r2SCAN gives silicon on the gallium site next to a vacant gallium site (SiGa–VGa) in zinc-blende GaAs (F-43m) (in the q = -2 charge state) (remark: such values missed their lab check; one k-point can split like atoms by about 0.3 eV) an initial-state As 3d binding-energy shift from the perfect crystal (one atom 1.2 Å from the defect's centre) of -0.73 eV, an initial-state As 3d binding-energy shift from the perfect crystal (mean over 2 atoms 3.0 Å from the defect's centre) of -1.10 eV, an initial-state As 3d binding-energy shift from the perfect crystal (mean over 2 atoms 3.1 Å from the defect's centre) of -0.10 eV, an initial-state As 3d binding-energy shift from the perfect crystal (one atom 4.0 Å from the defect's centre) of -1.15 eV and an initial-state As 3d binding-energy shift from the perfect crystal (one atom 4.2 Å from the defect's centre) of 0.00 eV.